Computed values

crystal & space group & system & theory & d$_{min}$(C-Nb) [Å] & C offset from the closest perfect-lattice N position (a vacancy) [Å] \\
\hline
trigonal Nb$_{2}$N & P$\bar{3}$1m, #162 & point defect C$_{i}$, most stable, C-for-N kick-out, C surrounded by 6 Nb, host N relaxed off lattice sites & r2SCAN meta-GGA & 2.18 & 0.02 \\